Calculated properties

| Formula | Space group | Case | Theory | Remark | Result | lab value |
|---|---|---|---|---|---|---|
| Cs2PbSnBr6 | Fm-3m, cubic | +1.6% [001] uniaxial strain | GGA-PBEsol | - | theoretical E_gap 0.73 eV | - |
| Na2Li2Se3O | P3m1, trigonal | - | GGA-PBE | doubtful: the gap is so narrow that the bands may be crossed or inverted | theoretical lowest direct bandgap 0.145 eV | - |
| mercuric iodide (HgI2) | - | isolated sheet, constrained to the CdI2 lattice | GGA-PBE | - | ionization energy 6.13 eV | - |
| MgNb2Se6 | P42/mnm, tetragonal | - | GGA-PBE | - | average volume per atom 24.8 Å³/atom | - |
| ordered Ba0.5Sr0.5HfO3 | P4/mmm, tetragonal | -1.5% equibiaxial strain in (001) | GGA-PBEsol | - | theoretical E_gap 3.58 eV | - |
| Cs2PdC2 | P-3m1, trigonal | - | PET-OMat-S+D3(BJ) (machine-learned potential) | - | elastic constant C44 4.60 GPa; polycrystalline Poisson's ratio ν (Hill average) 0.318 | - |
| Ni3Ag3Sn2 | Pmm2, orthorhombic | -1% equibiaxial strain in (010) | GGA-PBE | - | D(E) averaged from about 0.2 eV below to about 0.2 eV above EF 0.607 states/eV per atom | - |
| zirconium disulfide (ZrS2) | - | isolated sheet, biaxial in-plane strain ε = -1.5% | PET-OMat-S+D3(BJ) (machine-learned potential) | - | lowest q = 0 optical phonon frequency ν_opt (minus sign if imaginary) 159.5 1/cm | - |
| Ga3PAsSb | Imm2, orthorhombic | - | revPBE+D3(BJ) | - | hole effective mass mh* harmonically averaged over directions 0.094 m_0; VRH shear modulus G 40.86 GPa; E_VRH 102.7 GPa; polycrystalline Poisson's ratio ν (Hill average) 0.256; estimated Vickers hardness (empirical correlation) 6.170 GPa | - |
| ordered Mg0.5Zn0.5Te | Pmn21, orthorhombic | - | SevenNet-0+D3(BJ) (machine-learned potential) | - | lowest q = 0 optical phonon frequency ν_opt (minus sign if imaginary) 37.13 1/cm | - |
| thortveitite-type zinc pyrovanadate | - | -1.2% [100] uniaxial strain | r2SCAN meta-GGA | - | theoretical lowest direct bandgap 2.455 eV | - |
| diplatinum silicide (Pt2Si) | P63/mmc, hexagonal | at a pressure of 12 GPa | GGA-PBE | - | lattice parameter a 4.075 Å; ρ 16.21 g cm⁻³; mean nearest-neighbour distance 2.497 Å; shortest center-to-vertex distance in the Si coordination polyhedron 2.353 Å; maximum first-shell Si–neighbour separation r_max 2.353 Å; change in cell volume -6.027 % | Pt2Si (I4/mmm) at ambient pressure: density = 16.268 g/cm³ (X-ray) |
| KH2PO3S | Cm, monoclinic | +1% equibiaxial strain in (010) | GGA-PBEsol | - | strain-induced change in total energy 0.103 meV atom⁻¹; average in-plane normal stress (+ tensile, − compressive) 0.376 GPa | - |
| germanium monosulfide (GeS) | - | isolated sheet, biaxial in-plane strain ε = +1.5% | GGA-PBE | doubtful: it relaxed to a cell whose proportions differ from the given one's by over 8% | lowest q = 0 optical phonon frequency ν_opt (minus sign if imaginary) 89.47 1/cm | - |
| gallium phosphide (GaP) | - | +2% [110] uniaxial strain | PET-OMat-S (machine-learned potential) | - | lowest q = 0 optical phonon frequency ν_opt (minus sign if imaginary) 336.4 1/cm | - |
| Sr2RuNbO6 | P4/mmm, tetragonal | +2% [001] uniaxial strain | GGA-PBEsol | - | lattice parameter a 5.570 Å; c-axis lattice parameter 4.050 Å; ρ 6.148 g cm⁻³; mean nearest-neighbour distance 2.135 Å; shortest center-to-vertex distance in the Ru coordination polyhedron 1.992 Å; maximum first-shell Ru–neighbour separation r_max 2.025 Å | - |
| HfSn3O8 | P-42m, tetragonal | at a pressure of 6 GPa | r2SCAN meta-GGA | - | average volume per atom 11.0 Å³/atom | - |
| CoSnS3 | R3c | spins ferromagnetic | rSCAN | - | largest local spin magnetic moment μ_spin 1.117 μ_B | - |
| ordered Mg0.125Cd0.875O | P3m1, trigonal | - | r2SCAN meta-GGA | - | average volume per atom 15.8 Å³/atom | - |
| ordered Ba0.5Sr0.5TiO3 | R3m, rhombohedral | - | r2SCAN meta-GGA | - | theoretical E_gap 2.61 eV | Ba0.5Sr0.5TiO3 (alloy, Pm-3m): optical gap = 3.96 eV (film) |
| GaAlAsSb | Pmm2 | on the lattice of GaAlPSb | SevenNet-0 (machine-learned potential) | - | lowest q = 0 optical phonon frequency ν_opt (minus sign if imaginary) 72.43 1/cm | - |
| ordered Cs0.5Rb0.5Br | P4/mmm, tetragonal | constrained to the CsRbCl2 lattice | GGA-PBE | doubtful | hole effective mass mh* harmonically averaged over directions 0.885 m_0 | - |
| ordered Si0.5Ge0.5 | Cm, monoclinic | -2% equibiaxial strain in (010) | GFN1-xTB (tight binding) | - | strain-induced change in total energy 8.783 meV atom⁻¹; average in-plane normal stress (+ tensile, − compressive) -3.054 GPa | - |
| cubic barium titanate | - | - | GGA-PBEsol | - | ρ 6.132 g cm⁻³; mean nearest-neighbour distance 2.156 Å; lattice parameter a 3.982 Å; mean bond length between the Ti site and its 6 nearest neighbours 1.991 Å | density = 6.02 g/cm³ (cubic), a = 4.01 Å (cubic perovskite) |